Computed values

| Crystal | Space group | System | Functional | Remark | Spin density integrated over the atom's Voronoi cell [electrons] |
|---|---|---|---|---|---|
| orthorhombic HfO2 (hafnium oxide) | Pca21, #29 | F–Sr complex (F_O–Sr_Hf), charge 0, spin 1/2, on the O site with 3 Hf at a mean 2.10 Å, about C1 symmetry, nucleus: Hf with 7 O at 2.03 to 2.27 Å, 3.99 Å from the atom with the most spin | PBEsol on HSE06 geometries | this charge is never the stable one; the electron may be partly the host's own | 0.009 |